Simulation summary

crystal; space group; theory; result
trigonal CoCuIn3; P3m1; PET-OMat-S (machine-learned potential); "polycrystalline shear modulus in the Voigt-Reuss-Hill approximation 38.36 GPa; E_Hill 99.67 GPa; elastic constant C11 125.3 GPa; elastic constant C12 66.84 GPa; elastic constant C13 46.51 GPa; elastic constant C33 176.8 GPa"
BiAl3O6; R3; MACE-MPA-0 (machine-learned potential); "polycrystalline shear modulus in the Voigt-Reuss-Hill approximation 83.53 GPa; E_Hill 215.5 GPa; elastic constant C11 320.0 GPa; elastic constant C12 132.9 GPa; elastic constant C13 84.99 GPa; elastic constant C33 298.9 GPa"
rhombohedral Mg2HfSnO6; R3; SevenNet-0 (machine-learned potential); "polycrystalline shear modulus in the Voigt-Reuss-Hill approximation 79.20 GPa; E_Hill 203.3 GPa; elastic constant C11 269.1 GPa; elastic constant C12 114.2 GPa; elastic constant C13 101.3 GPa; elastic constant C33 239.7 GPa"
monoclinic Ti3V3C2N4; C2/m; GFN1-xTB (tight binding); "polycrystalline shear modulus in the Voigt-Reuss-Hill approximation 107.6 GPa; E_Hill 279.1 GPa; Poisson's ratio (Voigt–Reuss–Hill average) 0.297; aggregate compressional wave velocity VP 7.843 km/s; vt (polycrystal) 4.214 km/s; θD from elastic constants 683.8 K"